Simulation summary

Calculations on gaseous ZrI (name: zirconium monoiodide) with r2SCAN-D4//ωB97X-D3(BJ) (remark: not checked against measurements; a ground state's spin is unsure; probably a little low, as the bonds to iodine come out too short) yield an EA_vert of 0.91 eV.
Calculations on gaseous RuI2(CO) (name: carbonyldiiodoruthenium) with r2SCAN-D4//ωB97X-D3(BJ) (remark: not checked against measurements; probably a little low, as the bonds to iodine come out too short) yield an EA_vert of 2.99 eV and a vertical electron detachment energy of the anion of 3.15 eV.
With ωB97M-V//ωB97X-D3(BJ), we obtain for gaseous IrO2F2 (name: difluorodioxoiridium) (remark: not checked against measurements; spin-contaminated) an EA_vert of 2.94 eV.
With PBE0-D3(BJ)//ωB97X-D3(BJ), we obtain for gaseous PdI (name: palladium monoiodide) (remark: not checked against measurements; includes a large, rough spin-orbit shift; probably a little low, as the bonds to iodine come out too short) an EA_vert of 2.13 eV and a vertical electron detachment energy of the anion of 2.15 eV.
With ωB97M-V//ωB97X-D3(BJ), we obtain for gaseous RhI3 (name: rhodium triiodide) (remark: not checked against measurements; a ground state's spin is unsure; probably a little low, as the bonds to iodine come out too short) an EA_vert of 2.96 eV.
With ωB97M-V//ωB97X-D3(BJ), we obtain for gaseous Cr(CO)4 (name: tetracarbonylchromium) (remark: not checked against measurements) an EA_vert of 1.31 eV, an electron affinity E(optimized neutral) − E(optimized anion) of 1.51 eV and a vertical electron detachment energy of the anion of 1.76 eV.
With r2SCAN-D4//ωB97X-D3(BJ), we obtain for gaseous RuI(CO)3 (name: tricarbonyliodoruthenium) (remark: not checked against measurements; probably a little low, as the bonds to iodine come out too short) an EA_vert of 2.62 eV and a vertical electron detachment energy of the anion of 3.62 eV.
With r2SCAN-D4//ωB97X-D3(BJ), we obtain for gaseous IrO2I (name: iododioxoiridium) (remark: not checked against measurements; probably a little low, as the bonds to iodine come out too short) an EA_vert of 1.95 eV and a vertical electron detachment energy of the anion of 2.65 eV.
With r2SCAN-D4//ωB97X-D3(BJ), we obtain for gaseous SiHBr (name: bromosilylene) (remark: not checked against measurements) an EA_vert of 1.31 eV, an electron affinity E(optimized neutral) − E(optimized anion) of 1.50 eV and a vertical electron detachment energy of the anion of 1.62 eV.
With B2GP-PLYP-D3(BJ)//ωB97X-D3(BJ), we obtain for gaseous IrH (name: iridium monohydride) (remark: not checked against measurements; includes a large, rough spin-orbit shift; spin-contaminated) an EA_vert of 1.17 eV, an electron affinity E(optimized neutral) − E(optimized anion) of 1.18 eV and a vertical electron detachment energy of the anion of 1.17 eV.
Calculations on gaseous SbCl2I (name: dichloroiodoantimony) with r2SCAN-D4//ωB97X-D3(BJ) (remark: not checked against measurements; probably a little low, as the bonds to iodine come out too short) yield an EA_vert of 0.71 eV and a vertical electron detachment energy of the anion of 3.47 eV.
Calculations on gaseous Cu(OAc) (name: (acetato)copper) with PBE0-D3(BJ)//ωB97X-D3(BJ) (remark: not checked against measurements) yield an EA_vert of 0.89 eV, an adiabatic electron affinity (AEA) for forming the rearranged anion of 1.18 eV and a vertical detachment energy of the isomerized anion of 1.97 eV.
With B2GP-PLYP-D3(BJ)//ωB97X-D3(BJ), we obtain for gaseous La(iPr-fmd) (name: (N,N'-diisopropylformamidinato)lanthanum) (remark: not checked against measurements; a ground state's spin is unsure; spin-contaminated) an EA_vert of 0.01 eV and an electron affinity E(optimized neutral) − E(optimized anion) of 0.13 eV.
With B2GP-PLYP-D3(BJ)//ωB97X-D3(BJ), we obtain for gaseous Mo(iPr)Cl5 (name: pentachloro(isopropyl)molybdenum) (remark: not checked against measurements; spin-contaminated) an EA_vert of 3.36 eV.
With B2GP-PLYP-D3(BJ)//ωB97X-D3(BJ), we obtain for gaseous CoCl(OH) (name: chloro(hydroxo)cobalt) (remark: not checked against measurements; spin-contaminated) an EA_vert of 1.55 eV and an electron affinity E(optimized neutral) − E(optimized anion) of 1.73 eV.
With ωB97M-V//ωB97X-D3(BJ), we obtain for gaseous Ni(EtCp) (name: (ethylcyclopentadienyl)nickel) (remark: not checked against measurements) an EA_vert of 0.51 eV.
With B2GP-PLYP-D3(BJ)//ωB97X-D3(BJ), we obtain for gaseous RuF3 (name: ruthenium trifluoride) (remark: not checked against measurements; spin-contaminated) an EA_vert of 2.48 eV.
With ωB97M-V//ωB97X-D3(BJ), we obtain for gaseous NI2 (name: nitrogen diiodide) (remark: not checked against measurements) an EA_vert of 2.09 eV, an adiabatic electron affinity (anion is a weakly bound complex of fragments) of 2.40 eV and a vertical detachment energy of the anion (weakly bound fragments) of 3.60 eV.
With ωB97M-V//ωB97X-D3(BJ), we obtain for gaseous Ni(OH)(acac) (name: (acetylacetonato)(hydroxo)nickel) (remark: not checked against measurements; the double hybrid and the other functionals disagree) an EA_vert of 0.77 eV.
With PBE0-D3(BJ)//ωB97X-D3(BJ), we obtain for gaseous CuH(dmap) (name: (1-dimethylamino-2-propoxo)hydridocopper) (remark: not checked against measurements; the double hybrid and the other functionals disagree) an EA_vert of 1.02 eV and a vertical electron detachment energy of the anion of 2.13 eV.
With ωB97M-V//ωB97X-D3(BJ), we obtain for gaseous WS (name: tungsten monosulfide) (remark: not checked against measurements; a ground state's spin is unsure) an EA_vert of 1.47 eV and an electron affinity E(optimized neutral) − E(optimized anion) of 1.60 eV.
With B2GP-PLYP-D3(BJ)//ωB97X-D3(BJ), we obtain for gaseous WS3 (name: tungsten trisulfide) (remark: not checked against measurements) an EA_vert of 3.06 eV and an electron affinity E(optimized neutral) − E(optimized anion) of 3.37 eV.
With r2SCAN-D4//ωB97X-D3(BJ), we obtain for gaseous RhI2 (name: rhodium diiodide) (remark: not checked against measurements; a ground state's spin is unsure; probably a little low, as the bonds to iodine come out too short) an EA_vert of 3.24 eV.
With PBE0-D3(BJ)//ωB97X-D3(BJ), we obtain for gaseous Co(CO)4 (name: tetracarbonylcobalt) (remark: not checked against measurements; the double hybrid and the other functionals disagree) an EA_vert of 1.84 eV, an electron affinity E(optimized neutral) − E(optimized anion) of 2.54 eV and a vertical electron detachment energy of the anion of 3.11 eV.